First-principles data

Within DFT (LDA), Ag5Sn (space group C2) (remark: doubtful: it includes the strain energy of another functional's geometry) is found to have a formation energy from the elements of 0.00 eV atom⁻¹. orthorhombic Ca1 Ge2 Y1 (space group Amm2, No. 38) was studied in DFT (PBEsol) (remark: without LO-TO splitting), where its highest optical phonon frequency at Γ equals 226 cm⁻¹. Within DFT (LDA), monoclinic W<sub>4</sub>Nb<sub>3</sub>Mo (space group Cm) (ε<sub>biax</sub> = +1.5% in the (001) plane) is found to have a D(E) averaged from about 0.2 eV below to about 0.2 eV above E<sub>F</sub> of 0.468 states/eV per atom, a strain-induced change in total energy of 9.352 meV atom⁻¹ and an average in-plane stress (tensile positive) of 6.223 GPa. Within hybrid DFT (HSE06), rhombohedral Ba<sub>2</sub>AgP (space group R3m) is found to have a calculated minimum direct band gap of 1.472 eV. Within DFT (r2SCAN), monoclinic Si<sub>3</sub>C<sub>2</sub> (space group Cm) (ε<sub>biax</sub> = +0.8% in the (001) plane) is found to have a D(E) averaged from about 0.2 eV below to about 0.2 eV above E<sub>F</sub> of 0.136 states/eV per atom, a strain-induced change in total energy of 1.369 meV atom⁻¹ and an average in-plane stress (tensile positive) of 2.277 GPa. Within DFT (r2SCAN), AgMnCdAlO4 (space group I-4) is found to have a D(E) averaged from about 0.4 eV below to about 0.4 eV above E<sub>F</sub> of 0.293 states/eV per atom, a DOS spin polarization near E<sub>F</sub> of 98.26 %, an ω<sub>max</sub>(Γ) of the simulation cell of 707.8 cm⁻¹, a max. atomic spin moment m<sub>s</sub> of 4.184 Bohr magnetons and a mixing energy relative to AgCd<sub>2</sub>AlO<sub>4</sub> and AgMn<sub>2</sub>AlO<sub>4</sub> in the I-42m structure of -9.132 meV atom⁻¹. Within DFT (r2SCAN), hexagonal YHfNi<sub>4</sub>Ga<sub>2</sub> (space group P-6m2) is found to have an average volume per atom of 15.1 A^3/atom. Within DFT (r2SCAN), tetragonal Cu<sub>2</sub>ZnGeTe<sub>4</sub> (space group I-4) (ε<sub>biax</sub> = -0.5% in the (001) plane) is found to have an ε<sub>⊥</sub> (normal to the (001) plane) of 0.553 %. Within DFT (PBEsol), cubic SrMgSi (space group F-43m) is found to have an ω<sub>max</sub>(Γ) of the simulation cell of 252.5 cm⁻¹ and a mixing energy relative to Mg<sub>2</sub>Si and Sr<sub>2</sub>Si in the Fm-3m structure of -26.01 meV atom⁻¹. monoclinic ScInAl<sub>2</sub>N<sub>4</sub> (space group P2/m) was studied in hybrid DFT (HSE06), where its calculated band gap equals 3.08 eV. Sc3Br2ClI6 (space group Cm) was studied in DFT (LDA), where its average volume per atom equals 36.7 A^3/atom. monoclinic Pb<sub>2</sub>SiGe<sub>2</sub> (space group Cm) (in the Sn<sub>2</sub>SiGe<sub>2</sub> lattice) was studied in hybrid DFT (HSE06), where its calculated band gap equals 0.00 eV.